First-principles data

Within HISS, substitutional titanium (Ti_Al) with additional hydrogen near the a-Al2O3/a-InGaZnO4 heterointerface (1.3 Å into the amorphous Al2O3 from interface 1) (remark: one site in one model; the passivant doesn't stay bonded at the defect; its depth differs with its charge; the same calculation in HSE06 missed its lab check) is found to have a (+2/+1) charge transition level above the a-InGaZnO4 VBM of 2.75 eV.

Within TASK, near-interfacial V_O in model 2 of an amorphous SiO2/InGaZnO4 bilayer, both layers amorphous (0.5 Å into the amorphous InGaZnO4 from interface 1) (remark: one site in one model; the glass itself may hold the carrier; includes a wider rearrangement of the stack; the same calculation in HSE06 missed its lab check) is found to have a (0/-2) charge transition level above the a-InGaZnO4 VBM of 2.38 eV.

Within HSE06, substitutional tungsten (W_Ga) near the interface in an amorphous HfO2-on-InGaZnO4 stack, both layers amorphous (1.4 Å into the amorphous InGaZnO4 from interface 1) (remark: one site in one model; one charge is only metastable; the glass itself may hold the carrier; includes a wider rearrangement of the stack) is found to have a (+3/+2) charge transition level above the a-InGaZnO4 VBM of 3.46 eV.